Calculated properties

Compound  Case  Method  Remark  Result
OH-terminated AlN(0001) with H$_{2}$O replacing OH on one in four of the top Al atoms  Mo atom (bonded to 2 O and 2 Cl, and to O of the surface) of intact adsorbed MoO2Cl2, surface concentration Γ = 1.00 nm⁻²  r2SCAN on r2SCAN+rVV10 geometries  the slab has an unscreened polarization field; the surface is metastable, as it has a lower form; less sure, as electrons probably drifted into a level that the hole pulls down  net Bader charge of the core-ionized molybdenum atom, core-hole charge included 2.21 e; extra electrons in the adsorbate's Bader volumes with the core hole relative to the ground state (overestimate of charge transfer) 0.36
Si on Ga's site with added H near the interface of Al2O3 on cation-terminated In0.5Ga0.5As(001)  3.7 Å into the In0.5Ga0.5As from interface 1, the upper cation-terminated (001) face of In0.5Ga0.5As against Al2O3  HSE06  one site in one model; the passivant doesn't stay bonded at the defect; includes a wider rearrangement of the stack; not checked against measurements  E$_{b}$ vs. free H atom (E$_{F}$ = E$_{V}$ of In$_{0.5}$Ga$_{0.5}$As, positive when bound) 1.90 eV; H binding energy relative to the gas-phase atom (positive when bound, E$_{F}$ midway between the VBM and CBM of In$_{0.5}$Ga$_{0.5}$As) 1.64 eV
diffusion of S along the coincidence interface between Ir(111) and N-terminated TiN(111)  periodic interface cell with 16:13 surface cells, 13.9° between the lattices, TiN strain 0.8% × 0.8%  PBEsol  the same calculation in r2SCAN missed its lab check; an idealized interface  diffusion barrier of the S_IrV_Ir pair along [-101] 2.39 eV; diffusion barrier of the S_IrV_Ir pair along [1-21] 2.39 eV; S interstitial/interstitialcy migration energy, [-101] direction 1.50 eV; S interstitial/interstitialcy migration energy, [1-21] direction 1.50 eV
Al(CH$_{3}$)$_{3}$* + MoO$_{2}$I$_{2}$* → Al(CH$_{3}$)$_{3}$I* + MoO$_{2}$I* on Mo(111)  -  harmonic transition-state theory on optB88-vdW//rev-vdW-DF2  the same calculation in rev-vdW-DF2 missed its lab check on barriers; a bond is so stretched that an adsorbate may be little more than its pieces; the barrier may be far too high, as the path may not begin at the reactant's lowest pose; only an estimate, as no saddle converged; further bonds break past the saddle  log10 of the forward rate coefficient in s⁻¹ per surface site at 200 °C, for unit coverages of the reactants -20.7; log10 of the forward rate coefficient in s⁻¹ per surface site at 300 °C, for unit coverages of the reactants -14.9; log10 of the forward rate coefficient in s⁻¹ per surface site at 400 °C, for unit coverages of the reactants -10.8